A neutral missing Zn atom (v_Zn) in SrZn in No. 62 (32 atoms per supercell) was studied in r2SCAN meta-GGA, where its density of states within about 0.4 eV of the Fermi level equals 0.828 states/eV per atom.

Within BEEF-vdW, a substitutional Co impurity at the Fe site (Co_Fe) in MnFeGe in No. 59 (site fraction 1/8) is found to have a density of states within about 0.4 eV of the Fermi level of 0.632 states/eV per atom, a spin polarisation near the Fermi level of -45.15 %, a net spin moment of the cell of 39.61 μB and a largest spin moment on one atom of 2.980 μB.

A neutral missing Au atom (v_Au) in La₂Rh₂Au in No. 65 (25 atoms per supercell) was studied in DFT (PBEsol), where its density of states within about 0.4 eV of the Fermi level equals 0.661 states/eV per atom.

Within DFT (PBEsol), a substitutional Fe impurity at the Mn site (Fe_Mn) in A-site-ordered perovskite CaCu₃Mn₄O₁₂ (25% Fe doping) (remark: doubtful: the moment doesn't fit the electron count, so bands are partly filled on this k-mesh) is found to have a density of states within about 0.4 eV of the Fermi level of 0.333 states/eV per atom, a spin polarisation near the Fermi level of -23.46 %, a net spin moment of the cell of 8.169 μB and a largest spin moment on one atom of 2.199 μB.

Within r2SCAN+D3(BJ)+SOC, CaPtCuGa2 in I-4m2 is found to have a density of states within about 0.4 eV of the Fermi level of 0.441 states/eV per atom.

Within HSE12s, a substitutional Sn impurity at the Ge site (Sn_Ge) (site 1 of 2) in Ba₄Ge₂O in No. 11 (site fraction 1/8) is found to have a density of states within about 0.4 eV of the Fermi level of 0.247 states/eV per atom.

A neutral missing Rh atom (v_Rh) (next to 2 Pt and 10 Rh) in Rh₅Pt in No. 189 (36 atoms per supercell) was studied in r2SCAN+rVV10, where its density of states within about 0.4 eV of the Fermi level equals 1.672 states/eV per atom.

A neutral Rh vacancy in ScHfRhZn in F-43m (32-atom cell) was studied in r2SCAN-L, where its density of states within about 0.4 eV of the Fermi level equals 0.730 states/eV per atom.

Within r2SCAN meta-GGA, Hf₃CoGe₂ in No. 62 is found to have a density of states within about 0.4 eV of the Fermi level of 0.572 states/eV per atom.

Within DFT (PBEsol), Ga substituting for Hf in Heusler HfNi2Al in Fm-3m (1 in 8) is found to have a density of states within about 0.4 eV of the Fermi level of 0.613 states/eV per atom.

A neutral Hf self-interstitial (Hfᵢ) in Hf₆PdAs₂ in No. 157 (27 atoms per supercell) was studied in DFT-LDA, where its density of states within about 0.4 eV of the Fermi level equals 0.699 states/eV per atom.

Within DFT-LDA, a neutral missing Ag atom (v_Ag) in AgS₂ in No. 205 (24 atoms per supercell) is found to have a density of states within about 0.4 eV of the Fermi level of 0.450 states/eV per atom.

Within DFT (PBEsol), a substitutional Bi impurity at the Ta site (Bi_Ta) in beta-Ta₂N (site fraction 1/18) is found to have a density of states within about 0.4 eV of the Fermi level of 0.404 states/eV per atom.

A substitutional Ru impurity at the Pd site (Ru_Pd) in L12 FePd₃ in No. 221 (site fraction 1/24) was studied in r2SCAN meta-GGA (remark: doubtful: the average over energy may be far from the value at the Fermi level itself, and can even change the other way), where its density of states within about 0.4 eV of the Fermi level equals 0.731 states/eV per atom and its spin polarisation near the Fermi level equals -39.15 %.

Within LDA+SOC, a substitutional Mn impurity at the Cu site (Mn_Cu) in L10 AuCu (site fraction 1/16) is found to have a density of states within about 0.4 eV of the Fermi level of 0.322 states/eV per atom, a net spin moment of the cell of 4.197 μB, a largest spin moment on one atom of 3.694 μB and a largest orbital moment on one atom, in size of 0.008 μB.

A substitutional Li impurity at the Si site (Li_Si) in TaSi₂ in No. 153 (site fraction 1/18) was studied in r2SCAN meta-GGA, where its density of states within about 0.4 eV of the Fermi level equals 0.256 states/eV per atom.

A neutral Hf-on-Mg antisite (Hf_Mg) in MgHfPtZn in No. 216 (32 atoms per supercell) was studied in r2SCAN+SOC, where its density of states within about 0.4 eV of the Fermi level equals 0.330 states/eV per atom.

Within DFT (PBEsol), Au₈Ag₃Al₂ in No. 65 is found to have a density of states within about 0.4 eV of the Fermi level of 0.303 states/eV per atom.

A substitutional Zn impurity at the Ga site (Zn_Ga) (site 3 of 3) in Y₂PdCu₃Ga₄ in No. 21 (site fraction 1/12) was studied in r2SCAN meta-GGA, where its density of states within about 0.4 eV of the Fermi level equals 0.463 states/eV per atom.

Within HISS, a substitutional Na impurity at the Ca site (Na_Ca) (site 2 of 3) in Ca₂MgAg₃ in No. 164 (site fraction 1/12) is found to have a density of states within about 0.4 eV of the Fermi level of 0.408 states/eV per atom.

Within r2SCAN+SOC, a neutral missing Ag atom (v_Ag) in BaMg₆Ag₂ in No. 123 (36 atoms per supercell) is found to have a density of states within about 0.4 eV of the Fermi level of 0.486 states/eV per atom.

Within DFT (PBEsol), a neutral missing Rh atom (v_Rh) in TaRhNi₄ in No. 216 (24 atoms per supercell) is found to have a density of states within about 0.4 eV of the Fermi level of 1.107 states/eV per atom.

A neutral Al vacancy (site 1 of 5) in ZnGa3Al12 in P4/mmm (32-atom cell) was studied in r2SCAN+D3(BJ), where its density of states within about 0.4 eV of the Fermi level equals 0.369 states/eV per atom.

Within rVV10, a substitutional Cl impurity at the Se site (Cl_Se) (next to 1 Mn and 2 P) in MnPSe₄ in No. 12 (site fraction 1/24) is found to have a density of states within about 0.4 eV of the Fermi level of 0.374 states/eV per atom, a spin polarisation near the Fermi level of -1.98 %, a net spin moment of the cell of 13.44 μB and a largest spin moment on one atom of 2.658 μB.